Q: What does SevenNet-0 (machine-learned potential) give for Rb₂ScSbS₄ (No. 10)?
A: The Voigt–Reuss–Hill shear modulus is 19.58 GPa, the VRH-averaged elastic modulus E is 50.53 GPa, the ν_VRH is 0.291, the isotropic aggregate V_P is 4.270 km/s, the aggregate shear-wave velocity V_S is 2.320 km/s and the Debye temperature derived from elastic moduli is 258.2 K.

Q: What does WC give for BaCrS2 (P4/nmm) (spins up-down-up-down)?
A: The maximum spin magnetic moment on a single atom is 3.483 μB and the energy relative to the ferromagnetically initialized state is -4.955 meV per Cr atom.

Q: What does PBEsol give for Cd₄Sb₂S (No. 139)?
A: The DOS within ~0.2 eV of E_F is 0.407 states/eV per atom.

Task: estimate the PET-OMat-S (machine-learned potential) result for Sr2FeMoO6 (P4/mmm) (remark: without LO-TO splitting).
Answer: ω_max(Γ) 761 1/cm

Q: What does MACE-MPA-0 (machine-learned potential) give for FeNi4Cu3 (P4/mmm)?
A: The mean atomic volume is 11.5 A^3/atom.

Task: estimate the r2SCAN result for GdSc₂ZnN (gadolinium scandium zinc nitride) (No. 123).
Answer: DOS within ~0.2 eV of E_F 0.658 states/eV per atom, spin polarization near E_F -34.70 %, Voigt–Reuss–Hill shear modulus 64.76 GPa, VRH-averaged elastic modulus E 159.5 GPa, elastic stiffness c11 175.7 GPa and elastic stiffness c12 86.28 GPa

Q: What does SG4 give for Ag3AsO4 (P-43n) (at 8 GPa)?
A: The DOS within ~0.4 eV of E_F is 0.304 states/eV per atom.

Q: What does G0W0+BSE give for Cs₂KHSe₂O₈ (No. 12)?
A: The binding energy of the lowest zero-momentum exciton is 2.517 eV, the optical gap (lowest bright exciton) is 6.727 eV and the n_BSE(589 nm) is 1.572.